DFT results

Calculations on gaseous tBuNHNH2 (name: tert-butylhydrazine) with ωB97X-D3(BJ) yield a maximum bond length d_max(N–H) of 1.017 Å and a r(N-N) of 1.420 Å.